Computed values

Within r2SCAN+rVV10, dual cation-doped m-ZrO2 (P21/c) with Al on 6.25% and Sc on 6.25% of cation sites and charge-compensating vacancies on 3.12% of O sites (stress-free, one quasi-random Zr28Al2Sc2O62 cell) is found to have an effective number of nearest neighbors of Al of 5.3, an average length of bonds to Al of 1.918 Å, an effective number of nearest neighbors of Zr of 6.5, an average length of bonds to Zr of 2.130 Å, an effective number of nearest neighbors of Sc of 6.7 and an average length of bonds to Sc of 2.156 Å.
N on C's site next to a vacancy of C in 4H-SiC [P63mc] (4H polytype, charge 0, spin 1/2, on the hexagonal site of C and the quasi-cubic site of C, about Cs symmetry, nucleus: Si with 4 C at 1.88 to 1.91 Å, 3.11 Å from the atom with the most spin, mean of 2 alike) was studied in HSE06 (remark: the isotropic part lacks core polarization), where its eigenvalue of A(²⁹Si) closest to zero equals -9.18 MHz, its ²⁹Si principal hyperfine coupling constant (intermediate in magnitude) equals -9.25 MHz and its largest-magnitude principal value of the ²⁹Si hyperfine tensor equals -12.0 MHz.
Within PBE0-D3(BJ), the gas-phase reaction Ir(C5Me5)(cod) → Ir(C5Me5) + cod (cod: 1,5-cyclooctadiene) (remark: not checked against measurements) is found to have a bond dissociation energy at 298 K (as an enthalpy) of 498.2 kJ mol⁻¹ and an entropy of reaction at 298 K and 1 bar of 241 J/(mol K).
the unimolecular decomposition of the free VO2Cl cation to O + VOCl⁺ was studied in ωB97M-V//ωB97X-D3(BJ) (remark: not checked against measurements; unsure, as CCSD(T) disagrees; the double hybrid and the other functionals disagree), where its E_diss at 0 K equals 2.65 eV.
Within ωB97X-D3(BJ), the transition state of the gas-phase silylation Co(tmeda)Cl2 + Si2H6 → Co(tmeda)(SiH3)Cl + SiH3Cl (quartet path; tmeda: tetramethylethylenediamine) is found to have a total spin population on the atoms of the first reactant of 2.80.
Within LC-ωPBE-D3(BJ)/SMD//B3LYP-D4 with no outer waters, the aqueous conversion of [In(C4H5O6)(H2O)5]²⁺ (octahedral, singlet, ligand bound by 1 carboxyl O, protonated at alcohol O ×2 and carboxyl O) to [In(C4H5O6)(H2O)6]²⁺ (capped trigonal prismatic, singlet, ligand bound by 1 carboxyl O, protonated at alcohol O ×2 and carboxyl O) (balanced by liquid water; ligand, in any protonation state: L-tartrate) (remark: not checked against measurements) is found to have a standard Gibbs energy change (ΔG°, 25 °C) of 19.5 kJ mol⁻¹.
Within harmonic transition-state theory on r2SCAN+rVV10//rev-vdW-DF2, the reaction Al(N(CH3)2)Cl* → AlCl* + N(CH3)2* on Al-terminated γ-TiAl(110) (remark: the same calculation in rev-vdW-DF2 missed its lab check on barriers; the slab's lower magnetic state isn't used) is found to have a log₁₀ of the forward rate constant kf (s⁻¹) at 200 °C of 2.9, a log₁₀ of the forward rate constant kf (s⁻¹) at 300 °C of 4.8, a log₁₀ of the forward rate constant kf (s⁻¹) at 400 °C of 6.1 and a base-10 logarithm of the per-site reverse rate constant in s⁻¹ at 300 °C and unit coverages of 8.5.
A zinc-for-gallium substitution (Zn_Ga) in ZB gallium(III) arsenide (charge -1) was studied in HSE06, where its onsite force constant Φii of the zinc atom along any direction equals 7.2 eV/Å².